Computed values

L10 FeNi by PBEsol => electron-phonon resistivity at 300 K along the direction of highest conductivity 2.64 micro-ohm cm, average phonon-limited current spin polarization 75 %, magnitude of the mean spin polarization P of the phonon-limited conductivity 75 %, maximum current spin polarization in any direction (electron–phonon scattering only) 77 %
NiP<sub>2</sub> [Pnnm] by isotropic Eliashberg theory in r2SCAN => r2SCAN-based critical temperature within the isotropic Migdal–Eliashberg formalism 0.0 K
BiSb<sub>3</sub>Zn<sub>2</sub> [P4<sub>1</sub>] by r2SCAN+rVV10 => formation enthalpy 0.01 eV atom⁻¹
Al<sub>3</sub>Fe<sub>3</sub>Mn<sub>2</sub> [C2/m] by PBEsol => electron-phonon resistivity at 300 K along the direction of highest conductivity 30.64 micro-ohm cm, average phonon-limited current spin polarization 32 %, magnitude of the mean spin polarization P of the phonon-limited conductivity 32 %, maximum current spin polarization in any direction (electron–phonon scattering only) 65 %
O<sub>11</sub>TeTi<sub>4</sub> [P-1], elements: Te and Ti by HSE06 => minimum Te/Ti site-exchange energy 0.96 eV
Mg2RuB6 [Pbam] by r2SCAN+rVV10 => atomic volume 9.3 Å3/atom
CaO<sub>8</sub>Ti<sub>4</sub> [P-1] by r2SCAN+U => ρ<sub>calc</sub> 3.45 g cm⁻³, formation energy with respect to competing phases 76 meV/atom
AlCu<sub>6</sub>Zn<sub>2</sub> [Immm] by r2SCAN => formation enthalpy -0.12 eV atom⁻¹
Ag<sub>2</sub>CdSSe<sub>3</sub>Sn [Cm] by r2SCAN+rVV10 => K<sub>0</sub> 53 GPa
GeSiC2 [P-4m2], temperature: 300 by r2SCAN+rVV10 => κ<sub>L</sub> along c at 300 K (r2SCAN-BTE) 205.80 W/(m·K)
HgS<sub>2</sub> [Pa-3] by r2SCAN => formation enthalpy -0.02 eV atom⁻¹
YSnRuO6 [Pna21] by r2SCAN => shear modulus μ 88 GPa, Young's modulus E 226 GPa
Hf2AuC [P63/mmc], (10-12) surface by r2SCAN => γ<sub>surf</sub> 1.90 J m⁻²
Bi4Fe3CrO12 [P1] by r2SCAN => formation enthalpy -1.55 eV atom⁻¹
C<sub>3</sub>Nb<sub>2</sub>Zr [Immm] by isotropic Eliashberg theory in PBEsol => superconducting T<sub>c</sub> within the isotropic approximation to Eliashberg theory 6.0 K
AgB<sub>3</sub>Mg<sub>2</sub> [Cmcm], (0 1 0) surface plane by r2SCAN => γ<sub>surf</sub> 1.22 J m⁻²
CuCd2AlTe4 [I-4] by r2SCAN+rVV10 => shear modulus μ 19 GPa, Young's modulus E 51 GPa
Ruddlesden-Popper Ba<sub>2</sub>O<sub>4</sub>Sn by DD-r2SCANH with spin-orbit coupling => calculated energy band gap 5.54 eV
NiGeTe [Pbca] by r2SCAN => shear modulus μ 57 GPa, Young's modulus E 142 GPa
BaS<sub>4</sub>SnSr<sub>2</sub> [Cm] by at 0 K, r2SCAN+rVV10 => largest linear electro-optic coefficient at constant strain 10.32 pm/V, constant-strain EO figure of merit n³r in the most favorable direction 142.6 pm/V, largest clamped electro-optic figure of merit n³r/ε with ε along the field 10.06 pm/V
As<sub>2</sub>Cs<sub>5</sub>PSn [P2<sub>1</sub>/c] by r2SCAN+rVV10 => total magnetic moment per atom 0.00 μB/atom
CK<sub>7</sub>N<sub>2</sub> [C2/m] by PBEsol => shear modulus μ 1 GPa, Young's modulus E 4 GPa
PdSnS [P213] by HSE06 => calculated E<sub>g</sub> (direct) 0.70 eV
O<sub>2</sub>V [P4<sub>2</sub>nm], u: 6.1, double counting: following, bands: r2scan, kelvin: 600 by r2SCAN+DMFT at 600 K with U = 6.1 eV, paramagnetic, with an assumed rate for phonons (remark: with mostly assumed scattering) => DMFT resistivity in the paramagnetic state at 600 K 139 micro-ohm cm
AlC<sub>4</sub>NSi<sub>4</sub> [Cmc2<sub>1</sub>] by HSE06 => calculated E<sub>g</sub> (direct) 3.95 eV
Cs<sub>2</sub>Cu<sub>2</sub>O<sub>12</sub>W<sub>3</sub> [P2<sub>1</sub>2<sub>1</sub>2<sub>1</sub>] by r2SCAN+U => atomic volume 17.2 Å3/atom
ordered BiSbTe<sub>0.5</sub>Se<sub>2.5</sub>S [Cm] by HSE06 => calculated E<sub>g</sub> (direct) 1.21 eV
B<sub>2</sub>BaPt<sub>2</sub> [I4/mmm] by LDA => K<sub>0</sub> 113 GPa
O<sub>5</sub>Tm<sub>2</sub>Zr [C2/m] by r2SCAN0 (remark: 4f levels left out) => calculated energy band gap 6.88 eV
Hf<sub>3</sub>N<sub>6</sub>Y<sub>2</sub> [C2/m], temperature: 300 by Boltzmann equation in the hybrid HSE06 => HSE06 lattice thermal conductivity κ<sub>lat</sub> at 300 K, averaged over x, y and z 3.98 W/(m·K), κ<sub>L</sub> along the lowest-κ direction at 300 K (HSE06, BTE) 3.46 W/(m·K), anisotropy factor κ<sub>lat</sub>(max)/κ<sub>lat</sub>(min) at T = 300 K from the BTE with the HSE06 hybrid functional 1.39, mode-averaged phonon linewidth normalized by frequency at 300 K with the HSE06 hybrid functional 3.0 %, wave-like tunneling fraction of κ<sub>L</sub> at 300 K from the Boltzmann transport equation with HSE06 10.53 %
anatase-type SnO2 [I41/amd], (213) surface by r2SCAN => γ<sub>surf</sub> 1.28 J m⁻²
Sn3SbTe2 [Immm] by r2SCAN+rVV10 => ρ<sub>calc</sub> 6.70 g cm⁻³, formation energy with respect to competing phases 23 meV/atom, E<sub>coh</sub> per atom 3.20 eV atom⁻¹, DOS(E<sub>F</sub>) 0.42 per eV per atom